Simulation summary

Compound, Space group, System, Method, Mean outward relaxation of the nearest neighbours around the defect [angstrom], Greatest distance moved by any host atom [angstrom]
Hg₃Zn₂CdS₃Se₃, P31m, "neutral antisite S on the Se sublattice, 36-atom cell", r²SCAN, -0.086, 0.095
α-quartz silica, P3₁21, "neutral O vacancy, 27-atom cell", GGA-PBEsol, -0.323, 0.680
CaCd₂As₂, P3̄m1, "neutral antisite Cd on the As sublattice, 30-atom cell", GGA-PBE, 0.061, 0.158
ordered W₀.₅Mo₀.₅STe, P3m1, "neutral antisite W on the Mo sublattice, 24-atom cell", PBE+D3(BJ), 0.001, 0.008
SnPtSe₄, P3̄m1, "neutral Se vacancy (next to 3 Sn), 24-atom cell", r2SCAN+D3(BJ), 0.000, 0.634
HfTa₃C₄, R3̄m, "neutral antisite Hf on the Ta sublattice (site 1 of 2), 32-atom cell", GGA-PBE, 0.033, 0.035
GaAl₅P₆, Cm, "neutral P vacancy (site 5 of 6), 36-atom cell", GGA-PBE, -0.174, 0.223
ordered In₀.₄Ga₀.₂Al₀.₄P, Cm, "neutral P vacancy (site 1 of 5), 30-atom cell", r²SCAN, -0.274, 0.488